Simulation summary

Crystal  Space group  Functional  Pt-site bond length averaged over the 8 nearest neighbours [angstrom]
Ti3Co2PtSi3 (titanium cobalt platinum silicide)  Cm, #8  DFT-r2SCAN  2.595